* 4H-SiC (P63mc, #186), Y-on-Si substitution, 4H, Si(k) site, q = -1, free-carrier scattering neglected, directionally averaged: r2SCAN + T-matrix and Boltzmann transport (remark: this method missed its lab check on dopants that give free carriers; the defect's scattering is probably a little low) defect concentration at which κ_latt(300 K) is 10% below its defect-free value 1.2e+18 cm^-3, defect concentration at which κ_latt(300 K) is 50% below its defect-free value 4.2e+19 cm^-3